{"formula": "GeS2 in the amorphous state", "case": "reaction S-S + HBr → S-Br + H-S of one molecule with one S-S bond, at one 2.06 Å bond picked as typical, with the attacked S bonded to 2 S, and the leaving S to 1 S and 1 Ge at an angle of 96° to the bond", "xc": "transition-state theory on r2SCAN+rVV10", "remark": "not checked against measurements; a learned potential made the glass; no tunnelling or back reaction", "decadic logarithm of the kinetic prefactor in s⁻¹ with the zero-point vibrational term at 900 °C": 11.9}
{"formula": "monoclinic hafnia", "case": "defect pair of W incorporated on the Hf sublattice and a missing O atom (W_Hf–v_O), charge 0, spin 1, on the O site with 4 Hf at a mean 2.20 Å, about C1 symmetry, nucleus: Hf with 7 O at 2.04 to 2.25 Å, 3.4 Å from the atom with the most spin", "xc": "HSE06", "remark": "hardly checked against measurements for such a metal; the isotropic part lacks core polarization", "hafnium-177 hyperfine interaction tensor eigenvalue closest to zero [MHz]": 10.9, "¹⁷⁷Hf HFC principal value A_ii (second largest in magnitude) [MHz]": 11.4, "principal component of A(¹⁷⁷Hf) with the largest absolute value [MHz]": 12.1}